First-principles data

r2SCAN+rVV10 predicts that monoclinic C12H10O2S2 [P2_1/c, No. 14] has a me* of 1.90 m0.

r2SCAN meta-GGA predicts that tetragonal Ag5BiF8 [I-4m2, No. 119] has a me* of 1.50 m0.

r2SCAN+rVV10 gives orthorhombic Rb5AmO4 [Pmmn, No. 59] a me* of 0.61 m0.

r2SCAN+rVV10 predicts that C12H11N3O4 [P21] has a me* of 3.80 m0.

r2SCAN+rVV10 predicts that TlCa2PuBr8 [P2/m] has a me* of 35.00 m0.

r2SCAN meta-GGA gives Cs6CaF8 [R-3] a me* of 0.61 m0.

r2SCAN meta-GGA predicts that Pr5C2Cl9 [P-1] has a me* of 1.30 m0.

r2SCAN meta-GGA predicts that monoclinic Na3ScTi2Se6 [C2/m, No. 12] has a me* of 1.10 m0.

r2SCAN meta-GGA predicts that Prussian blue analogue CdPd(CN)6 has a me* of 3.20 m0.

r2SCAN meta-GGA predicts that orthorhombic Ca3O2(SO4) [Cmc2_1, No. 36] has a me* of 0.55 m0.

r2SCAN+U+rVV10 predicts that monoclinic GeV2Br6 [C2/m, No. 12] has a me* of 0.89 m0.

r2SCAN+rVV10 predicts that triclinic C18H14OS2 [P-1, No. 2] has a me* of 3.30 m0.

r2SCAN meta-GGA predicts that orthorhombic Eu2TiO5 [Pnma, No. 62] has a me* of 29.00 m0.

r2SCAN meta-GGA gives cubic Ba2SmRuO6 [Fm-3m, No. 225] a me* of 0.83 m0.

r2SCAN meta-GGA predicts that monoclinic K2TiO2Se [C2/c, No. 15] has a me* of 1.90 m0.

r2SCAN+rVV10 gives monoclinic ordered Rb0.5Na0.5YCl4 [P2/m, No. 10] a me* of 1.90 m0.

r2SCAN+rVV10 gives monoclinic AgBiO2 [P2_1/m, No. 11] a me* of 0.48 m0.

r2SCAN+rVV10 predicts that orthorhombic HoSI [Pmmn, No. 59] has a me* of 0.90 m0.

r2SCAN+rVV10 gives rhombohedral Rb4PrHo3Se8 [R-3m, No. 166] a me* of 0.55 m0.

r2SCAN+rVV10 predicts that SnCl2F2 [P-1] has a me* of 0.74 m0.

r2SCAN+rVV10 predicts that orthorhombic Ba(H2Se)(SeH)2 [Pmc2_1, No. 26] has a me* of 0.74 m0.

r2SCAN+U gives InWO4 [P21/c] a me* of 1.50 m0.

r2SCAN meta-GGA predicts that orthorhombic YTaPd2Sn2 [Pmn2_1, No. 31] has a me* of 0.65 m0.

r2SCAN+rVV10 gives trigonal ordered MoTe0.5S1.5 [P3m1, No. 156] a me* of 0.62 m0.

r2SCAN+rVV10 predicts that triclinic C4H5IN4O2 [P-1, No. 2] has a me* of 6.60 m0.

r2SCAN meta-GGA predicts that AuScS2 [R-3m] has a me* of 0.63 m0.

r2SCAN meta-GGA gives trigonal BaMnP2S8 [P-3, No. 147] a me* of 2.20 m0.

r2SCAN meta-GGA gives monoclinic lithium metaplumbate (Li2PbO3) [C2/c, No. 15] a me* of 0.42 m0.

r2SCAN meta-GGA gives tetragonal Li2CaNbF8 [I-4, No. 82] a me* of 8.60 m0.

r2SCAN meta-GGA gives YH3 [P63cm] a me* of 0.48 m0.

r2SCAN meta-GGA gives ScAm(BO3)2 [R-3] a me* of 9.60 m0.

r2SCAN+rVV10 gives orthorhombic BaAuScSe3 [Cmcm, No. 63] a me* of 1.10 m0.